Calculated properties

Formula; Case; Method; Remark; Maxwellian electron-impact ionization rate coefficient at Te = 2 eV [m³/s]; Maxwellian electron-impact ionization rate coefficient at Te = 3 eV [m³/s]; Maxwellian electron-impact ionization rate coefficient at Te = 5 eV [m³/s]; Maxwellian electron-impact ionization rate coefficient at Te = 10 eV [m³/s]
gaseous MoClBr; name: bromochloromolybdenum; binary-encounter-Bethe (BEB) theory on Hartree-Fock orbitals with an ωB97M-V threshold; "not checked against measurements; Hartree-Fock's electronic state may differ from DFT's"; 3.8e-16; 3e-15; 1.9e-14; 9.3e-14